The reaction In-O + H2 → In-H + H-O of one molecule with one In-O bond in amorphous phase of InGaZnO4 (at one 2.2 Å bond picked for a low transition state, with the attacked In bonded to 5 O, and the leaving O to 2 Zn and 2 In at angles of 103°, 104° and 105° to the bond, in the product) was studied in r2SCAN+rVV10 (remark: a learned potential made the glass; other bonds change too; reducing the cations instead may be far more favourable), where its d(In–O) between the attacked and leaving atoms equals 3.89 Å, its interatomic distance from the attacked In center to the attacking H of the reacting molecule equals 1.86 Å, its distance between the attacking H of the molecule and the transferred H equals 3.35 Å and its distance between the leaving O and the transferred H equals 0.98 Å.